H* on Al/Ir-terminated IrAl(110) with 8.8 CH$_3$* per nm², surface cell area 1.02 nm²; rev-vdW-DF2; shortest bond from adsorbate H to surface Ir 1.64 Å